First-principles data

Formula  Symmetry  System  Method  Result
Ga₂₇As₂₆N  P1, #1  Cr-on-Ga substitution  the study of a defect in HSE06 (in r2SCAN's lattice)  acceptor transition level of the defect above the valence band maximum (HSE06) 0.56 eV; HSE06 trap depth of the deepest defect level, relative to the nearest band edge 0.50 eV
ZrNCl  R-3m, #166  interstitial H  the study of a defect in HSE06 (with r2SCAN+rVV10's lattice and size correction)  acceptor transition level of the defect above the valence band maximum (HSE06) 2.21 eV; HSE06 trap depth of the deepest defect level, relative to the nearest band edge 0.52 eV; HSE06 donor ionisation energy of interstitial hydrogen (level below E_C) 0.52 eV; H⁺ interstitial formation energy at the valence band edge with respect to gas-phase H₂ (HSE06 hybrid functional) -0.44 eV
monoclinic HfO₂  P2₁/c, #14  Nb-on-Hf substitution  the study of a defect in HSE06 (with r2SCAN's lattice and size correction)  acceptor transition level of the defect above the valence band maximum (HSE06) 4.28 eV; HSE06 trap depth of the deepest defect level, relative to the nearest band edge 2.19 eV; HSE06 dopant donor ionization energy E_C − E_D 2.19 eV
AgGaTeS  Cc, #9  vanadium-on-Ga substitution  the study of a defect in HSE06 (with r2SCAN+rVV10's lattice and size correction)  acceptor transition level of the defect above the valence band maximum (HSE06) 1.27 eV; HSE06 trap depth of the deepest defect level, relative to the nearest band edge 0.39 eV
Bi₂P₄O₁₃  C2/c, #15  F-on-O substitution  the study of a defect in HSE06 (with r2SCAN+rVV10's lattice and size correction)  acceptor transition level of the defect above the valence band maximum (HSE06) 4.02 eV; HSE06 trap depth of the deepest defect level, relative to the nearest band edge 2.43 eV; HSE06 dopant donor ionization energy E_C − E_D 2.43 eV